According to ωB97M-V//ωB97X-D3(BJ), gaseous LaEt2(OH) (name: diethyl(hydroxo)lanthanum) has a La 6s contribution to the orbital occupied by the extra electron at the optimized anion geometry of 44 %, a La 5d contribution to the orbital occupied by the extra electron at the optimized anion geometry of 20 %, a proportion of the added electron's orbital lying outside the occupied shells of the free atoms at the optimized anion geometry of 33 % and an RMS orbital radius of the additional electron in the relaxed negative ion of 3.3 angstrom.